First-principles data

| formula | symmetry | system | theory | minimum Br-Ir distance [angstrom] | Br offset from the closest perfect-lattice Ir position (a vacancy) [angstrom] |
|---|---|---|---|---|---|
| cubic Ir | No. 225 | Br bound to a monovacancy, Br in 12-fold Ir coordination | DFT (r2SCAN) | 2.51 | 0.29 |